Hf2Ni [I4/mcm] was studied in DFT (PBE), where its density of electronic states g(E) within roughly 0.2 eV on either side of the Fermi level equals 0.959 states/eV per atom.
orthorhombic TiTaWMo [Cmm2] was studied in DFT (PBE), where its density of electronic states g(E) within roughly 0.2 eV on either side of the Fermi level equals 1.117 states/eV per atom.